Tantalum on a lattice site in germanium (in its lowest form at each charge) was studied in DD-r2SCAN, where its isotropic principal value of the elastic dipole (positive if it expands the crystal) (charge -1, Fermi level at the valence band top) equals 4.6 eV.
Interstitial B in Ag (space group Fm-3m) (in the lowest form on its migration path) was studied in DFT-r2SCAN (remark: the same calculation in PBEsol missed its lab check), where its isotropic principal value of the elastic dipole (positive if it expands the crystal) equals 7.3 eV.
Sb on Si's site in fluorite-type CoSi2 (space group Fm-3m) was studied in RPBE (remark: not checked against measurements), where its isotropic principal value of the elastic dipole (positive if it expands the crystal) equals 11.4 eV.
An interstitial tantalum atom in silicon (in the lowest form on its migration path) was studied in DFT-HSE06 (remark: the same calculation in r2SCAN missed its lab check), where its isotropic principal value of the elastic dipole (positive if it expands the crystal) (charge +1, Fermi level at the valence band top) equals 5.4 eV.
Within DFT-PBEsol, rhenium substituting for zirconium in rock-salt zirconium nitride (space group Fm3̄m, no. 225) (remark: not checked against measurements) is found to have an isotropic principal value of the elastic dipole (positive if it expands the crystal) of -7.9 eV.
Within DFT-r2SCAN, palladium on a lattice site in iridium (remark: the same calculation in PBEsol missed its lab check) is found to have an isotropic principal value of the elastic dipole (positive if it expands the crystal) of 1.2 eV.
Rhodium on a lattice site in gold was studied in RPBE (remark: the same calculation in PBEsol missed its lab check), where its isotropic principal value of the elastic dipole (positive if it expands the crystal) equals -3.3 eV.
Within DD-r2SCAN, yttrium on a lattice site in cubic carbon (space group Fd3̄m, no. 227) (in its lowest form at each charge) is found to have an isotropic principal value of the elastic dipole (positive if it expands the crystal) (charge -1, Fermi level at the valence band top) of 51.3 eV.